rhombohedral PdCo3Cu2Se8 in R3m, #160 by r2SCAN -> DOS at the Fermi level 0.52 per eV per atom
Ba2RhZn in R3m by r2SCAN+rVV10 -> DOS at the Fermi level 0.74 per eV per atom
tetragonal AlNiLa3 in P42/mnm, #136 by r2SCAN -> DOS at the Fermi level 0.82 per eV per atom
La2YPd9 in P4/mmm by r2SCAN -> DOS at the Fermi level 0.24 per eV per atom
BaAu3Ge in P4/nmm by r2SCAN -> DOS at the Fermi level 0.49 per eV per atom
orthorhombic ZrHfP in Pnma, #62 by r2SCAN -> DOS at the Fermi level 0.59 per eV per atom
rhombohedral Au6SrBa8 in R-3, #148 by r2SCAN+rVV10 -> DOS at the Fermi level 0.56 per eV per atom
DyAl3 in R-3m by r2SCAN -> DOS at the Fermi level 0.29 per eV per atom